DFT results

[HSE06 + spin-orbit coupling] In₀.₁₂₅Al₀.₆₈₇₅Ga₀.₁₈₇₅N/Al₀.₈₁₂₅Ga₀.₁₈₇₅N interface, pseudomorphic on AlN(101̄0) (remark: this method failed a lab check: barrier for holes): hole barrier from the first layer into the second = 0.317 eV
[a dielectric-dependent hybrid + spin-orbit coupling] YInO₃/LaSc₀.₅Lu₀.₅O₃ interface, pseudomorphic on KNbO₃(001) (remark: the hole barrier from the first layer into the second missed its lab check): hole barrier from the first layer into the second = -0.031 eV
[HSE06 + spin-orbit coupling] In₀.₁₈₇₅Ga₀.₈₁₂₅N/In₀.₂₅Al₀.₅Ga₀.₂₅N interface, pseudomorphic on In₀.₁₈₇₅Ga₀.₈₁₂₅N(0001) (remark: this method failed a lab check: barrier for holes): hole barrier from the first layer into the second = 0.257 eV
[HSE06 + spin-orbit coupling] GaN/In₀.₁₈₇₅Al₀.₈₁₂₅N interface, pseudomorphic on Al₀.₉₃₇₅Ga₀.₀₆₂₅N(0001) (remark: this method failed a lab check: barrier for holes): hole barrier from the first layer into the second = 0.415 eV
[HSE06 + spin-orbit coupling] In₀.₅₆₂₅Ga₀.₄₃₇₅Sb/In₀.₉₃₇₅Ga₀.₀₆₂₅As₀.₂₅Sb₀.₇₅ interface, pseudomorphic on InP₀.₃₇₅Sb₀.₆₂₅(110): hole barrier from the first layer into the second = 0.085 eV, calculated second layer's gap = 0.053 eV
[HSE06 + spin-orbit coupling] In0.6875Ga0.3125Sb/InSb on In0.6875Al0.3125Sb(110): hole barrier from the first layer into the second = -0.070 eV, calculated second layer's gap = 0.153 eV
[HSE06 + spin-orbit coupling] In₀.₁₂₅Al₀.₈₇₅N/In₀.₂₅Al₀.₇₅N interface, pseudomorphic on GaN(0001) (remark: this method failed a lab check: barrier for holes): hole barrier from the first layer into the second = -0.138 eV
[HSE06 + spin-orbit coupling] In0.0625Al0.9375As/InP0.6875Sb0.3125 on InP(001) (remark: the electron barrier from the first layer into the second and hole barrier from the first layer into the second missed their lab checks): hole barrier from the first layer into the second = -0.613 eV, calculated second layer's gap = 0.658 eV
[HSE06 + spin-orbit coupling] Si₀.₉₀₆₂₅Sn₀.₀₉₃₇₅/Ge interface, pseudomorphic on Ge(001) (remark: the electron barrier from the first layer into the second missed its lab check): hole barrier from the first layer into the second = -0.484 eV, calculated first layer's gap = 0.662 eV
[HSE06 + spin-orbit coupling] AlN/In0.1875Ga0.8125N on GaN(0001) (remark: this method failed a lab check: barrier for holes): hole barrier from the first layer into the second = -0.671 eV
[HSE06 + spin-orbit coupling] In₀.₁₂₅Al₀.₆₂₅Ga₀.₂₅N/In₀.₁₈₇₅Al₀.₈₁₂₅N interface, pseudomorphic on GaN(0001) (remark: this method failed a lab check: barrier for holes): hole barrier from the first layer into the second = 0.148 eV
[HSE06 + spin-orbit coupling] In₀.₁₂₅Ga₀.₈₇₅N/In₀.₃₇₅Al₀.₆₂₅N interface, pseudomorphic on GaN(0001) (remark: this method failed a lab check: barrier for holes): hole barrier from the first layer into the second = 0.244 eV
[HSE06 + spin-orbit coupling] In₀.₂₅Al₀.₆₂₅Ga₀.₁₂₅N/GaN interface, pseudomorphic on GaN(0001) (remark: this method failed a lab check: barrier for holes): hole barrier from the first layer into the second = -0.210 eV
[HSE06 + spin-orbit coupling] In₀.₂₅Al₀.₄₃₇₅Ga₀.₃₁₂₅N/In₀.₃₁₂₅Al₀.₆₈₇₅N interface, pseudomorphic on ZnO(101̄0) (remark: this method failed a lab check: barrier for holes): hole barrier from the first layer into the second = 0.060 eV
[a dielectric-dependent hybrid + spin-orbit coupling] La0.5Bi0.5AlO3/LaAl0.75Lu0.25O3 on LaAl0.75Lu0.25O3(001): hole barrier from the first layer into the second = 0.117 eV
[HSE06 + spin-orbit coupling] In₀.₁₂₅Al₀.₆₈₇₅Ga₀.₁₈₇₅N/Al₀.₈₁₂₅Ga₀.₁₈₇₅N interface, pseudomorphic on GaN(0001) (remark: this method failed a lab check: barrier for holes): hole barrier from the first layer into the second = 0.034 eV
[a dielectric-dependent hybrid + spin-orbit coupling] CaTiO₃/LaAl₀.₇₅Lu₀.₂₅O₃ interface, pseudomorphic on SrTiO₃(001): hole barrier from the first layer into the second = 0.043 eV
[HSE06 + spin-orbit coupling] In0.25Al0.75N/In0.0625Ga0.9375N on GaN(0001) (remark: this method failed a lab check: barrier for holes): hole barrier from the first layer into the second = -0.399 eV
[a dielectric-dependent hybrid + spin-orbit coupling] LaSc₀.₅Lu₀.₅O₃/LaScO₃ interface, pseudomorphic on LaSc₀.₅Lu₀.₅O₃(001) (remark: the hole barrier from the first layer into the second missed its lab check): hole barrier from the first layer into the second = 0.035 eV